Simulation summary

At the r2SCAN level, the (011) surface of LuCu₂ in Imma (outermost layer Cu, subsurface LuCu) shows a mean tensile surface stress (τ11 + τ22)/2 of 0.7 N/m. At the r2SCAN level, the (10-10) surface of Ni₃₁Si₁₂ in P321 (outermost layer Ni, subsurface Ni₂Si) shows a mean tensile surface stress (τ11 + τ22)/2 of 2.8 N/m. At the r2SCAN level, the (001) surface of YPdAu₂ in Pmmn (outermost layer 2 Au, subsurface Pd) shows a mean tensile surface stress (τ11 + τ22)/2 of 1.2 N/m. At the r2SCAN level, the (100) surface of Pt₅ZnP in P4/mmm (outermost layer a half-occupied layer of Pt₂Zn, subsurface Pt₃P) shows a mean tensile surface stress (τ11 + τ22)/2 of 2.0 N/m. According to r2SCAN, the (100) surface of type-II clathrate Ge in Fd-3m (outermost layer 2 Ge, subsurface 4 Ge) has a mean tensile surface stress (τ11 + τ22)/2 of -0.6 N/m. According to r2SCAN, the (130) surface of monoclinic 6H-perovskite Ba₃CaIr₂O₉ (outermost layer 3 O, subsurface Ba₃CaIr₂O₃) has a mean tensile surface stress (τ11 + τ22)/2 of 0.1 N/m. At the r2SCAN level, the (10-11) surface of hexagonal Sc₃In in P6₃/mmc (outermost layer 2 Sc, subsurface ScIn) shows a mean tensile surface stress (τ11 + τ22)/2 of 1.2 N/m. According to r2SCAN, the (001) surface of Zr₂V₂C₃ in C2/m (outermost layer V, subsurface C) has a mean tensile surface stress (τ11 + τ22)/2 of 2.0 N/m.